Computed values

decomposition of surface-bound CH3C(CH2)O to surface-bound CH2C(CH2)O and hydrogen adatom on Ru(10-15) / harmonic transition-state theory on RPBE//rev-vdW-DF2 / log10 of the forward rate constant in s⁻¹ (200 °C) 6.9 / log10 of the forward rate constant in s⁻¹ (300 °C) 7.8 / log10 of the forward rate constant in s⁻¹ (400 °C) 8.5 / log10 of the backward rate constant in s⁻¹ (300 °C, per site at unit coverages) 7.1
hydroxylated m-HfO2(-111) with 2.3 terminal and 2.3 bridging OH groups per nm², band of the O-H stretch of hydrogen-bonded OH bonded to two Hf (2 modes per cell) at the reacting site before the step OH* + EtSH → SEt* + H2O, 1.3 nm² cell / rev-vdW-DF2 (remark: such values missed their lab check in r2SCAN+rVV10) / harmonic wavenumber (intensity-weighted mean) 2947 cm-1
InGaZnO4 in the amorphous phase, Zn atom (bonded to 4 O; 3.95 Å from the defect) at an O vacancy holding one H (charge +1; as H on metal; the missing O was bonded to 1 In, 1 Ga and 1 Zn; nearest metals Zn at 2.0 Å, Ga at 2.0 Å, In at 2.5 Å, Ga at 2.7 Å and Ga at 3.1 Å) / HSE06 on r2SCAN geometries (remark: such values missed their lab check; a learned potential made the glass) / quadrupole coupling C_Q of ⁶⁷Zn 29.1 MHz
c-elemental silicon, tellurium–vacancy pair, charge -1, spin 1/2, about Cs symmetry, nucleus: Si with 4 Si at 2.36 to 2.41 Å, 2.41 Å from the atom with the most spin, mean of 2 alike / DD-PBE0 on HSE06 geometries / net spin on the atom (in its Voronoi cell) 0.053 electrons
gas-phase ion-pair formation e⁻ + Ru(acac)(cod) → Ru(cod)⁺ + acac⁻ + e⁻, acac: acetylacetonato, cod: 1,5-cyclooctadiene / PBE0-D3(BJ)//ωB97X-D3(BJ) (remark: not checked against measurements) / thermochemical threshold energy at 0 K 7.52 eV
atomic O coadsorbed with Cp on Mo(110) (Cp preadsorbed at 1.7 per nm²), 1.75 nm² cell / r2SCAN+rVV10//rev-vdW-DF2 (remark: the same calculation in rev-vdW-DF2 missed its lab check on clean surfaces) / formation energy (against H2O(g) and H2(g)) -1.94 eV
dissociation step cyclo[C(CH3)(SiH3)CHCHCHCH]_ads → CpMe_ads + SiH3_ads on the PtSi(011) slab terminated by Si (bulk cell axes b < a < c) / optB88-vdW//rev-vdW-DF2 (remark: the same calculation in rev-vdW-DF2 missed its lab check) / activation barrier from the adsorbed reactant 1.28 eV / energy of the transition state relative to the gas-phase reactant -0.52 eV
neutral Ti atom interacting with a neutral Pd atom in vacuum, lowest electronic state found, head-on collision, by centre-of-mass energy / scalar-relativistic ωB97M-V (remark: not checked against measurements) / distance of closest approach (at 1000 eV) 0.595 Å / distance of closest approach (at 3000 eV) 0.4098 Å